Computed values

wurtzite InSb (space group #186) ([11$\bar{2}$0]–[0001] shear strain: +2.25%) was studied in r²SCAN+D3(BJ), where its E$_{strained}$ − E$_{unstrained}$ equals 0.967 meV/atom and its shear stress component equals 0.400 GPa. Within MVS, orthorhombic AgZn$_2$GaO$_4$ (space group #39) is found to have a calculated E$_g$ of 0.61 eV. MnPt2Al (space group Cmmm) (+2% biaxial strain in the (010) plane) was studied in PBEsol (remark: not the ground state), where its lattice parameter along the a axis equals 5.733 angstrom, its unit-cell parameter b equals 6.944 angstrom, its cell length c equals 2.900 angstrom, its volumetric mass density equals 13.58 g/cm3, its average nearest-neighbour interatomic distance equals 2.678 angstrom and its shortest Pt–neighbor distance in the first coordination shell equals 2.678 angstrom. Within MACE-MPA-0+D3(BJ) (machine-learned potential), La2AgAs2O (space group C2/m) (+1.6% uniaxial strain along [001], other dimensions held) is found to have an E$_{strained}$ − E$_{unstrained}$ of 1.756 meV/atom and a σ$_{uniaxial}$ (tensile > 0) of 1.593 GPa. Within HSE06, monoclinic In$_2$Ga$_2$ZnCuO$_8$ (space group #6) (uniaxially strained by -1% along [010]) is found to have a calculated E$_g$ of 1.91 eV. monoclinic ordered Sc$_{0.625}$Ga$_{0.375}$N (space group #10) was studied in HSE06, where its calculated smallest direct gap equals 2.170 eV. Within PET-OMat-S (machine-learned potential), monoclinic Sr$_2$ScInTe$_4$ (space group #10) is found to have an arithmetic mean of the Voigt and Reuss shear moduli of 20.74 GPa, a Young's modulus (Voigt–Reuss–Hill average) of 51.28 GPa, a Poisson's ratio (Voigt–Reuss–Hill average) of 0.236, a longitudinal wave velocity of the polycrystalline aggregate of 3.415 km s⁻¹, a v$_t$ (polycrystal) of 2.006 km s⁻¹ and a Θ$_D$ (elastic) of 204.2 K. Within PBEsol, tetragonal B$_2$AsP (space group #115) is found to have a direction-averaged hole mass m$_h$ (harmonic mean) of 0.261 m0, an arithmetic mean of the Voigt and Reuss shear moduli of 143.7 GPa, a Young's modulus (Voigt–Reuss–Hill average) of 329.3 GPa, a c$_{11}$ of 361.1 GPa and a c$_{12}$ of 26.38 GPa. Within r²SCAN+D3(BJ), tetragonal CSe$_2$ (space group #136) (pressurized to 1.5 GPa) (remark: doubtful) is found to have a direction-averaged hole mass m$_h$ (harmonic mean) of 0.648 m0. Within HISS, hexagonal NbC (space group #187) is found to have a bulk modulus K of 309 GPa. When NbC (Fm-3m) is measured, the bulk modulus is 320 GPa (298 K, isothermal). Within HSE06, Zn2HfZrN4 (space group P2/m) is found to have a formation energy from the elements of -0.94 eV atom⁻¹. Within N12-SX, trigonal Yb$_2$O$_2$Te (space group #164) (pressurized to 3 GPa) is found to have a conduction-band effective mass of 0.38 m0. Within PET-OMat-S (machine-learned potential), hexagonal CaAu$_5$ (space group #191) is found to have a formation energy from the elements of -0.42 eV atom⁻¹. monoclinic K$_3$RhClF$_5$ (space group #8) was studied in PBEsol (remark: without LO-TO splitting), where its maximum zone-center phonon frequency (no LO-TO splitting) equals 516 cm-1. Within PET-OMat-S (machine-learned potential), Ag2Co8Ni (space group C2/m) is found to have a bulk modulus K of 162 GPa. Within HSE06+D3(BJ), monoclinic ordered GeS$_{1.5}$Se$_{0.5}$ (space group #6) (lattice fixed to that of Hf$_2$S$_3$Se) is found to have a calculated E$_g$ of 1.09 eV. Within r²SCAN+D3(BJ), monoclinic C$_7$H$_3$F$_2$N (space group #11) (pressurized to 1 GPa) is found to have a conduction-band effective mass of 2.21 m0. Within PBEsol+DMFT, Rb2MoBr5I (space group I4mm) is found to have a largest local d moment surviving at long times in the paramagnet of 1.921 μ_B, a maximum instantaneous local moment of a d shell of 2.361 μ_B and an effective mass enhancement of 3.318. Within r2SCAN, orthorhombic MnZn$_3$Te$_2$Se$_2$ (space group #35) (remark: not the ground state) is found to have a bulk modulus K of 32 GPa. rhombohedral Mo$_3$Rh$_2$Cu$_3$ (space group #155) was studied in SCAN (remark: doubtful: it includes the strain energy of another functional's geometry), where its formation energy from the elements equals 0.16 eV atom⁻¹. rhombohedral Rb$_2$K$_2$ZnP$_2$ (space group #166) (uniaxially strained by +3.6% along [1$\bar{1}$00]) was studied in r2SCAN, where its E$_{strained}$ − E$_{unstrained}$ equals 3.273 meV/atom and its σ$_{uniaxial}$ (tensile > 0) equals 0.813 GPa. Within r2SCAN, tetragonal NaInS$_2$ (space group #122) is found to have a direction-averaged hole mass m$_h$ (harmonic mean) of 0.722 m0. Within r2SCAN, monoclinic PdPt$_4$ (space group #12) (uniaxially strained by +0.5% along [010]) is found to have a D(E) averaged from about 0.2 eV below to about 0.2 eV above E$_F$ of 1.795 states/eV per atom, an E$_{strained}$ − E$_{unstrained}$ of 0.220 meV/atom and a σ$_{uniaxial}$ (tensile > 0) of 0.735 GPa. Within r2SCAN, tetragonal La$_3$Fe$_2$N$_6$ (space group #139) is found to have a net magnetic moment μ of 0.60 μB/atom.